## RuNiCu4 (P4/mmm)
DFT (PBEsol) results
remark: without LO-TO splitting
ω<sub>max</sub>(Γ): 276 cm-1

## LiYS2 (I41/amd), +0.8% biaxial strain in the (001) plane
r2SCAN meta-GGA results
remark: without LO-TO splitting
ω<sub>max</sub>(Γ): 279 cm-1

## lucabindiite (KAs<sub>4</sub>O<sub>6</sub>Cl)
r2SCAN meta-GGA results
remark: without LO-TO splitting
ω<sub>max</sub>(Γ): 824 cm-1

## In<sub>4</sub>AuCuSc<sub>6</sub> (No. 139), biaxial ε<sub>∥</sub> = +3%, (001) plane
DFT (PBEsol) results
remark: without LO-TO splitting
ω<sub>max</sub>(Γ): 239 cm-1

## Y<sub>4</sub>ScN<sub>5</sub> (No. 87)
DFT (PBEsol) results
remark: without LO-TO splitting
ω<sub>max</sub>(Γ): 503 cm-1

## Zn<sub>4</sub>MgSeTe<sub>4</sub> (No. 160)
DFT (PBEsol) results
remark: without LO-TO splitting
ω<sub>max</sub>(Γ): 293 cm-1

## Be<sub>4</sub>Cd<sub>2</sub>S<sub>3</sub>Se<sub>3</sub> (No. 156)
r2SCAN meta-GGA results
remark: without LO-TO splitting
ω<sub>max</sub>(Γ): 640 cm-1

## MoRhCu4 (F-43m)
DFT (PBEsol) results
remark: without LO-TO splitting
ω<sub>max</sub>(Γ): 416 cm-1